First-principles data

- Zn3Sn2O7 (space group Cmc21): Boltzmann equation in r2SCAN fractional contribution of intermode tunnelling to κ_ph at T = 300 K from the phonon Boltzmann equation in r2SCAN 10.11 %, anisotropy factor κ_lat(max)/κ_lat(min) at T = 300 K from the BTE with the r2SCAN meta-GGA 1.04, lattice thermal conductivity along the least conductive direction at 300 K (BTE, r2SCAN) 5.84 W/m·K, average phonon linewidth-to-frequency ratio at 300 K from the Boltzmann transport equation with r2SCAN 2.11 %, average lattice thermal conductivity at 300 K from the Boltzmann transport equation with r2SCAN 5.99 W/m·K
- orthorhombic CdAsP (space group #24): Boltzmann equation in r2SCAN fractional contribution of intermode tunnelling to κ_ph at T = 300 K from the phonon Boltzmann equation in r2SCAN 1.84 %, anisotropy factor κ_lat(max)/κ_lat(min) at T = 300 K from the BTE with the r2SCAN meta-GGA 1.69, lattice thermal conductivity along the least conductive direction at 300 K (BTE, r2SCAN) 3.29 W/m·K, average phonon linewidth-to-frequency ratio at 300 K from the Boltzmann transport equation with r2SCAN 1.58 %, average κ_L (r2SCAN, 300 K) 4.23 W/m·K
- tetragonal Ag2CdGeTe4 (space group #82): Boltzmann equation in r2SCAN+rVV10 fractional contribution of intermode tunnelling to κ_ph at T = 300 K from the phonon Boltzmann equation in r2SCAN 11.76 %, anisotropy factor κ_lat(max)/κ_lat(min) at T = 300 K from the BTE with the r2SCAN meta-GGA 1.07, lattice thermal conductivity along the least conductive direction at 300 K (BTE, r2SCAN) 0.80 W/m·K, average phonon linewidth-to-frequency ratio at 300 K from the Boltzmann transport equation with r2SCAN 5.38 %, mean phonon thermal conductivity κ_ph at 300 K calculated using r2SCAN with van der Waals corrections 0.835 W/m·K
- rhombohedral ordered MgSe0.75S0.25 (space group #160): Boltzmann equation in r2SCAN fractional contribution of intermode tunnelling to κ_ph at T = 300 K from the phonon Boltzmann equation in r2SCAN 0.97 %, anisotropy factor κ_lat(max)/κ_lat(min) at T = 300 K from the BTE with the r2SCAN meta-GGA 1.47, lattice thermal conductivity along the least conductive direction at 300 K (BTE, r2SCAN) 12.90 W/m·K, average phonon linewidth-to-frequency ratio at 300 K from the Boltzmann transport equation with r2SCAN 0.72 %, average κ_L (r2SCAN, 300 K) 16.95 W/m·K
- rhombohedral K4ZnP2 (space group #166): Boltzmann equation in r2SCAN+rVV10 fractional contribution of intermode tunnelling to κ_ph at T = 300 K from the phonon Boltzmann equation in r2SCAN 9.14 %, anisotropy factor κ_lat(max)/κ_lat(min) at T = 300 K from the BTE with the r2SCAN meta-GGA 1.20, lattice thermal conductivity along the least conductive direction at 300 K (BTE, r2SCAN) 1.41 W/m·K, average phonon linewidth-to-frequency ratio at 300 K from the Boltzmann transport equation with r2SCAN 4.28 %, mean phonon thermal conductivity κ_ph at 300 K calculated using r2SCAN with van der Waals corrections 1.6 W/m·K
- tetragonal CuHg2GaS4 (space group #82): Boltzmann equation in r2SCAN fractional contribution of intermode tunnelling to κ_ph at T = 300 K from the phonon Boltzmann equation in r2SCAN 11.40 %, average phonon linewidth-to-frequency ratio at 300 K from the Boltzmann transport equation with r2SCAN 3.68 %
- SrGeN (space group P4/nmm): Boltzmann equation in r2SCAN fractional contribution of intermode tunnelling to κ_ph at T = 300 K from the phonon Boltzmann equation in r2SCAN 3.00 %, average phonon linewidth-to-frequency ratio at 300 K from the Boltzmann transport equation with r2SCAN 2.00 %
- AlSiCN (space group P3m1): Boltzmann equation in r2SCAN fractional contribution of intermode tunnelling to κ_ph at T = 300 K from the phonon Boltzmann equation in r2SCAN 0.00 %, anisotropy factor κ_lat(max)/κ_lat(min) at T = 300 K from the BTE with the r2SCAN meta-GGA 1.44, lattice thermal conductivity along the least conductive direction at 300 K (r2SCAN) 231.9 W/m·K, average phonon linewidth-to-frequency ratio at 300 K from the Boltzmann transport equation with r2SCAN 0.20 %, average lattice thermal conductivity at 300 K from the Boltzmann transport equation with r2SCAN 300.65 W/m·K
- trigonal SrFeIrO6 (space group #149): Boltzmann equation in r2SCAN fractional contribution of intermode tunnelling to κ_ph at T = 300 K from the phonon Boltzmann equation in r2SCAN 3.00 %, r2SCAN average phonon linewidth-to-frequency ratio at 300 K 1.7 %
- orthorhombic NbBr2Cl2 (space group #71): Boltzmann equation in r2SCAN+rVV10 fractional contribution of intermode tunnelling to κ_ph at T = 300 K from the phonon Boltzmann equation in r2SCAN 5.97 %, anisotropy factor κ_lat(max)/κ_lat(min) at T = 300 K from the BTE with the r2SCAN meta-GGA 8.32, lattice thermal conductivity along the least conductive direction at 300 K (BTE, r2SCAN) 0.55 W/m·K, average phonon linewidth-to-frequency ratio at 300 K from the Boltzmann transport equation with r2SCAN 2.24 %, average lattice thermal conductivity at 300 K from the Boltzmann transport equation with r2SCAN 1.95 W/m·K
- wurtzite ZnTe (space group #186): Boltzmann equation in r2SCAN fractional contribution of intermode tunnelling to κ_ph at T = 300 K from the phonon Boltzmann equation in r2SCAN 0.27 %, anisotropy factor κ_lat(max)/κ_lat(min) at T = 300 K from the BTE with the r2SCAN meta-GGA 1.03, lattice thermal conductivity along the least conductive direction at 300 K (BTE, r2SCAN) 15.67 W/m·K, average phonon linewidth-to-frequency ratio at 300 K from the Boltzmann transport equation with r2SCAN 0.96 %, average κ_L (r2SCAN, 300 K) 15.85 W/m·K; vs experiment: ZnTe (cubic, F-43m): thermal conductivity 0.18 W/(cm K) (300 K)
- orthorhombic Al2SiO4F2 (space group #62): Boltzmann equation in r2SCAN fractional contribution of intermode tunnelling to κ_ph at T = 300 K from the phonon Boltzmann equation in r2SCAN 3.21 %, anisotropy factor κ_lat(max)/κ_lat(min) at T = 300 K from the BTE with the r2SCAN meta-GGA 1.16, lattice thermal conductivity along the least conductive direction at 300 K (BTE, r2SCAN) 22.86 W/m·K, average phonon linewidth-to-frequency ratio at 300 K from the Boltzmann transport equation with r2SCAN 0.63 %, average κ_L (r2SCAN, 300 K) 24.94 W/m·K; vs experiment: thermal conductivity 23.4 W/(m K) (topaz, 273 K, natural mineral)
- tetragonal Ag2MgSnTe4 (space group #121): Boltzmann equation in r2SCAN+rVV10 fractional contribution of intermode tunnelling to κ_ph at T = 300 K from the phonon Boltzmann equation in r2SCAN 9.31 %, r2SCAN+rVV10 anisotropy ratio (max/min) of the lattice thermal conductivity at 300 K 1.28, lowest directional κ_L at 300 K (r2SCAN+vdW) 0.84 W/m·K, mean relative phonon linewidth at 300 K (dispersion-corrected r2SCAN) 5.1 %, average lattice thermal conductivity at 300 K from the Boltzmann transport equation with r2SCAN 0.99 W/m·K
- tetragonal BeAl2S4 (space group #121): Boltzmann equation in r2SCAN fractional contribution of intermode tunnelling to κ_ph at T = 300 K from the phonon Boltzmann equation in r2SCAN 0.37 %, anisotropy factor κ_lat(max)/κ_lat(min) at T = 300 K from the BTE with the r2SCAN meta-GGA 1.06, lattice thermal conductivity along the least conductive direction at 300 K (BTE, r2SCAN) 26.93 W/m·K, average phonon linewidth-to-frequency ratio at 300 K from the Boltzmann transport equation with r2SCAN 0.52 %, average lattice thermal conductivity at 300 K from the Boltzmann transport equation with r2SCAN 27.43 W/m·K
- rhombohedral Sc2SiTe (space group #166): Boltzmann equation in r2SCAN+rVV10 fractional contribution of intermode tunnelling to κ_ph at T = 300 K from the phonon Boltzmann equation in r2SCAN 0.72 %, mean relative phonon linewidth at 300 K (dispersion-corrected r2SCAN) 0.7 %
- orthorhombic HfGeTe3 (space group #62): Boltzmann equation in r2SCAN+rVV10 fractional contribution of intermode tunnelling to κ_ph at T = 300 K from the phonon Boltzmann equation in r2SCAN 5.20 %, average phonon linewidth-to-frequency ratio at 300 K from the Boltzmann transport equation with r2SCAN 2.23 %